Computed values

## CuFeBr2I2 in P1
mTASK results
maximum atom-resolved spin moment: 3.946 μB

## Zr5Tl in Cmmm, +2.4% biaxial strain in (010), no Poisson relaxation
r²SCAN results
mean nearest-neighbor separation: 3.214 Å
shortest center-to-vertex distance in the Zr coordination polyhedron: 3.214 Å
longest Zr–neighbour distance in the first coordination sphere: 3.266 Å

## Sb4Se2S3 in C2/c
rev-vdW-DF2 results
directionally averaged hole effective mass (harmonic mean): 0.174 m_e
median photon energy hν for optical transitions: 2.683 eV

## BiSbTe2Se2 in Cm, at 0.5 GPa
GGA-PBEsol results
remark: doubtful: the cell's symmetry or starting geometry may have kept it from a lower structure
lattice parameter a: 15.63 Å
unit cell dimension b: 4.227 Å
lattice constant c: 5.869 Å
density: 6.598 g cm⁻³
mean nearest-neighbor separation: 2.718 Å
shortest center-to-vertex distance in the Se coordination polyhedron: 2.618 Å

## Mg2Cd3S4Se in Imm2, at the lattice parameters of Mg2Zn3S4Se
r²SCAN results
electron effective mass: 0.23 m_e

## Rb2K2ZnP2 in R-3m, +3.6% strain applied along the [1-100] axis
r²SCAN results
volume: 37.0 Å³ per atom

## CdI2-type zirconium(IV) selenide
rev-vdW-DF2 results
GH: 24.18 GPa
Hill-averaged Young's modulus: 58.45 GPa
C11: 109.2 GPa
C12: 22.30 GPa
C13: 8.67 GPa

## Sc2NiCu2 in I4/mmm
r2SCAN+rVV10 results
heat of formation: -0.34 eV atom⁻¹

## Li2WF6 in P-31c
OFR2 results
remark: doubtful: it includes the strain energy of another functional's geometry
heat of formation: -2.48 eV atom⁻¹

## Ti3NbMn4 in Pmmm
PET-OMat-S (machine-learned potential) results
lowest zone-centre optic mode frequency (negative when imaginary): 112.0 1/cm

## Zr3MoSe6 in R-3
r²SCAN results
volume: 22.6 Å³ per atom

## V3FeCo4 in I4/mmm, at 2.5 GPa
GGA-PBEsol results
lattice parameter a: 3.522 Å
lattice constant c: 13.91 Å
density: 8.554 g cm⁻³
mean nearest-neighbor separation: 2.450 Å
shortest center-to-vertex distance in the Co coordination polyhedron: 2.441 Å
longest Co–neighbour distance in the first coordination sphere: 2.541 Å

## Fe3Pt12Al in P4/mmm
EAM (force field) results
volume: 14.2 Å³ per atom

## C10H18Br2N4S2Sn in P-1, at 2 GPa
r2SCAN+D3(BJ) results
remark: without LO-TO splitting
highest-frequency Γ mode without LO–TO splitting: 3423 1/cm

## Mg2Cd3S3Se2 in Imm2
r²SCAN results
electron effective mass: 0.19 m_e

## BaSbAs in P21/m
r²SCAN results
heat of formation: -0.95 eV atom⁻¹

## Zr4N2O5 in I4cm, +2% biaxial strain in (110), no Poisson relaxation
DD-r2SCANH results
calculated direct band gap: 4.120 eV

## Chevrel-phase UMo6S8
SOGGA11 results
magnetization M: 0.13 μB/atom

## TaReGe in P-62m, at the lattice parameters of TaCrGe
HSE06 results
calculated E_gap: 0.00 eV

## FeGa2Al6 in P-62m
SCAN results
remark: doubtful: it includes the strain energy of another functional's geometry
heat of formation: -0.13 eV atom⁻¹

## Sr4BaO5 in I4/m
rigid-ion Morse (force field) results
GH: 38.18 GPa
Hill-averaged Young's modulus: 97.11 GPa
C11: 146.6 GPa
C12: 41.74 GPa
C13: 25.47 GPa
C33: 159.5 GPa

## Ni12AlP3 in P4/mmm, at 3 GPa
GGA-PBEsol results
calculated E_gap: 0.00 eV

## CaAuBi in P4/nmm
HSE03 results
calculated E_gap: 0.00 eV

## HfIr6Sn in Amm2
r²SCAN results
heat of formation: -0.44 eV atom⁻¹